Simulation summary

Formula & Symmetry & Theory & Result \\
\hline
NaTlI & P4/nmm & r2SCAN+rVV10 & net magnetic moment 0.00 μB/atom \\
TiVC₂ & R-3m & r²SCAN & density 5.38 g/cm³; energy above competing phases 35 meV/atom; cohesive energy 6.90 eV/atom; states at Fermi level 0.43 per eV per atom \\